Simulation summary

Ir(111)-(2×2) with 0.25 ML of O in fcc sites, surface Ir atom (bonded to H and 9 Ir; 1.2 Å below the adsorbate-free surface's top heavy atom) beside reacted pyridine (split into C5H4N (on Ir and O) and H (on Ir)), at a coverage of 0.98/nm²; RPBE ΔSCF on r²SCAN+rVV10 geometries (remark: its lab check passed, but had no case like this; other products may be lower); Ir 4f7/2 binding energy (referenced to the Fermi level, calibrated to one measured line): 60.66 eV; Ir 4f7/2 relative binding energy (substrate line set to zero): -0.15 eV